Calculated properties

WRuPt4 [C2/m] by r2SCAN → D(E_F) 0.84 per eV per atom
monoclinic Hf5MoN6 [C2/m] by r2SCAN → D(E_F) 0.37 per eV per atom
rhombohedral La3NiRh8 [R-3m] by r2SCAN → D(E_F) 0.90 per eV per atom
tetragonal Ca4Au3As [I4/mmm] by r2SCAN → D(E_F) 0.45 per eV per atom
tetragonal ScNi4P2 [P42/mnm] by r2SCAN → D(E_F) 0.68 per eV per atom
tetragonal V5MoGe2 [P-4m2] by r2SCAN → D(E_F) 1.13 per eV per atom
trigonal Ca2RuGa6 [P-3m1] by r2SCAN → D(E_F) 0.30 per eV per atom
tetragonal Y2Ni4GeP3 [P4mm] by r2SCAN → D(E_F) 0.35 per eV per atom